With DFT-r2SCAN, we obtain for a neutral tellurium monovacancy (next to 2 Be and 2 Cd) in orthorhombic BeCd2SeTe2 (Imm2) (30 atoms per supercell) a mean outward NN displacement Δr around the defect of -0.093 Å and a displacement d_max of the most displaced host atom of 0.841 Å.
Calculations on a neutral aluminum monovacancy (site 3 of 3) in rhombohedral GaAl5PAs5 (R3) (24 atoms per supercell) with DFT-r2SCAN yield a mean outward NN displacement Δr around the defect of -0.121 Å and a displacement d_max of the most displaced host atom of 0.166 Å.
Calculations on a neutral germanium monovacancy in tetragonal CaPdRhGe2 (I-4m2) (25 atoms per supercell) with DFT-r2SCAN yield a mean outward NN displacement Δr around the defect of -0.004 Å and a displacement d_max of the most displaced host atom of 0.107 Å.
With DFT-r2SCAN, we obtain for a neutral Se-on-S antisite in Y4N2S2Se (C2/m) (27-atom cell) a mean outward NN displacement Δr around the defect of 0.038 Å and a displacement d_max of the most displaced host atom of 0.057 Å.
Calculations on neutral antimony on the phosphorus site (site 1 of 2) in monoclinic Al6P2As3Sb (Pm) (72 atoms per supercell) with DFT-HSE06 yield a mean outward NN displacement Δr around the defect of 0.208 Å and a displacement d_max of the most displaced host atom of 0.240 Å.
Calculations on neutral aluminum on the selenium site (site 1 of 4) in orthorhombic GaAl4Se7 (Pmn2_1) (24 atoms per supercell) with DFT-r2SCAN yield a mean outward NN displacement Δr around the defect of -0.426 Å and a displacement d_max of the most displaced host atom of 0.945 Å.
With DFT-r2SCAN, we obtain for a neutral tin monovacancy in tetragonal Li2MnSnSe4 (I-4) (32 atoms per supercell) a mean outward NN displacement Δr around the defect of -0.413 Å and a displacement d_max of the most displaced host atom of 0.655 Å.
Calculations on a neutral iridium monovacancy in tetragonal VWIr2 (P4/mmm) (32 atoms per supercell) with DFT-r2SCAN yield a mean outward NN displacement Δr around the defect of -0.005 Å and a displacement d_max of the most displaced host atom of 0.144 Å.
Calculations on a neutral silicon monovacancy in tetragonal Y5SnSi2 (I4/mcm) (32 atoms per supercell) with DFT-r2SCAN yield a mean outward NN displacement Δr around the defect of 0.025 Å and a displacement d_max of the most displaced host atom of 0.056 Å.
Calculations on neutral rhodium on the gallium site in trigonal Sc3Rh2PdGa3 (P31m) (27 atoms per supercell) with DFT-r2SCAN yield a mean outward NN displacement Δr around the defect of 0.003 Å and a displacement d_max of the most displaced host atom of 0.479 Å.
Calculations on neutral silicon on the rhodium site in tetragonal YbRh2Si2 (I4/mmm) (25 atoms per supercell) with DFT-r2SCAN yield a mean outward NN displacement Δr around the defect of 0.068 Å and a displacement d_max of the most displaced host atom of 0.071 Å.
With DFT-r2SCAN, we obtain for a neutral Ag-on-Mg antisite (next to 7 Ag, 6 Mg and 1 Sn) in Mg4Ag3Sn (R-3m) (32-atom cell) a mean outward NN displacement Δr around the defect of 0.003 Å and a displacement d_max of the most displaced host atom of 0.263 Å.